Computed values

Crystal & Symmetry & System & Method & Calculated portion of the bandgap spanned by surface states [eV] & Calculated extent of occupied surface states into the band gap [eV] & Calculated band gap narrowing due to unoccupied surface states [eV] \\
\hline
Al4Ge3O12 & P21212 & face: (0 0 1) & a search for surface states (r2SCAN) & 0.20 & 0.00 & 0.20 \\